r2SCAN predicts that MgNa2GeS4 in I-4, no. 82 has a calculated Eg (direct) of 3.47 eV.